Computed values

Ba₄PtP(001) surface (C2/c, No. 15), 9.5-Å-thick slab; hybrid DFT (HSE06); work function 2.30 eV
MgHf₅N₆ (C2/m, No. 12); DFT (PBEsol); bulk modulus B_0 268 GPa
Li₂BaMnV₂O₈ (P3̄, No. 147), neutral O vacancy defect (Va_O) (4-fold site), 42-site supercell, all Δμ = 0 relative to the elemental phases; DFT (LDA) (remark: doubtful: it includes the strain energy of another functional's geometry); formation enthalpy 6.11 eV
ScMnFe₄ (F4̄3m, No. 216), Os at the Fe position (Os_Fe), 1 of 16 replaced; PBEsol+DMFT; highest long-lived on-site d-electron moment in the paramagnetic (PM) phase 3.689 μ_B; maximum short-time (τ = 0) d-shell moment 3.820 μ_B
Sc3Pd7 (C2/m), (100) surface, 21.1 Å film; DFT (r2SCAN); DOS near E_F (about ±0.2 eV) 0.343 states/eV per atom
CaPbHf₂O₆ (Imm2, No. 44), Ag at the Ca position (Ag_Ca), 1 of 4 replaced; DFT (r2SCAN); cell length a 5.776 Å; lattice parameter b 8.047 Å; c 5.743 Å; doped-site bond distance d_avg, averaged over the 5 nearest neighbours 2.577 Å; ΔV/V (per-atom volumes) -0.307 %
Zr₄Ru (I4/m, No. 87), neutral Ru antisite on the Zr site (Ru_Zr), in the ruthenium-rich limit, using a cell of 25 atoms; hybrid DFT (HSE06) (remark: doubtful: it includes the strain energy of another functional's geometry); formation enthalpy -0.44 eV
Pu2Ni2In (P4/mbm); DFT (r2SCAN) (remark: not the ground state); DOS near E_F (about ±0.4 eV) 1.292 states/eV per atom; spin polarization P close to the Fermi level 57.52 %; max. atomic spin moment m_s 4.751 μ_B
MgAuCuO₄ (Imma, No. 74), Na at the Mg position (Na_Mg), 1 of 4 replaced; hybrid DFT (HSE06) (remark: doubtful: it includes the strain energy of another functional's geometry); substitution energy E_sub 4.16 eV
Pd₄Au₅(010) surface (Immm, No. 71), 8.5-Å-thick slab; r2SCAN+SOC; DOS near E_F (about ±0.2 eV) 0.792 states/eV per atom
AgCuIn2Te4 (I-42m), (100) surface, 15.8 Å film; DFT (r2SCAN); surface energy γ 0.68 J/m^2
Hf₃Pd₅(110) surface (P4/mmm, No. 123), 12.0-Å-thick slab; hybrid DFT (HSE06) (remark: doubtful: it includes the strain energy of another functional's geometry); surface energy γ 1.62 J/m^2
Mn₅PtNi₆ (Pmmm, No. 47), neutral Ni vacancy defect (Vac_Ni) (next to 8 Mn and 4 Ni), 24-site supercell, all Δμ = 0 relative to the elemental phases; SevenNet-0 (machine-learned potential); formation enthalpy 1.06 eV
Ag2AlTeSe4 (P1), Ge substituting for Al, 1 in 4; DFT (LDA); DOS near E_F (about ±0.4 eV) 0.388 states/eV per atom
Mn₂Ga₂Sn(101̄0) surface (P3̄m1, No. 164), 3.8-Å-thick slab; DFT (PBEsol); DOS near E_F (about ±0.2 eV) 0.771 states/eV per atom; spin polarization P close to the Fermi level -15.53 %; max. atomic spin moment m_s 3.373 μ_B
LiFeAl₂O₆ (C2/m, No. 12); hybrid DFT (HSE06) (remark: not the ground state); cell length a 4.824 Å; lattice parameter b 8.385 Å; c 5.410 Å; mass per unit volume 3.475 g/cm3; mean nearest-neighbour (NN) spacing 1.882 Å; angle β between the conventional lattice vectors a and c 111.7 degrees
Hf₂TaNbGe₂ (Immm, No. 71), Zr at the Hf position (Zr_Hf), 1 of 10 replaced; DFT (LDA) (remark: doubtful: it includes the strain energy of another functional's geometry); substitution energy E_sub -0.25 eV
Ga₃AlAs₄(112̄0) surface (P3m1, No. 156), 4.0-Å-thick slab; DFT (r2SCAN); surface energy γ 0.57 J/m^2
TiRu₃Al₂ (P4/mmm, No. 123), neutral Ti antisite on the Al site (Ti_Al), 24-site supercell, all Δμ = 0 relative to the elemental phases; DFT (PBEsol); formation enthalpy -0.49 eV
Ti2Co (Fd-3m), Zr substituting for Ti (6-fold site), 1 in 16; DFT (r2SCAN); DOS near E_F (about ±0.4 eV) 0.981 states/eV per atom
UAsSb (P4/nmm, No. 129), neutral Sb vacancy defect (Vac_Sb), periodic cell with 24 atoms; DFT (PBEsol); DOS near E_F (about ±0.4 eV) 1.985 states/eV per atom; max. atomic spin moment m_s 1.614 μ_B
Ta₂PdS₆ (C2/m, No. 12), Si at the S position (Si_S) (site 3 of 3), 1 of 18 replaced; r2SCAN-L; DOS near E_F (about ±0.4 eV) 0.224 states/eV per atom
Sr2ZrTaO6 (P-1), In substituting for Ta, 1 in 4; DFT (LDA); DOS near E_F (about ±0.4 eV) 0.142 states/eV per atom
Na₃LiAu₄Br₈ (R3̄m, No. 166); DFT (r2SCAN); atomic volume 30.8 Å3/atom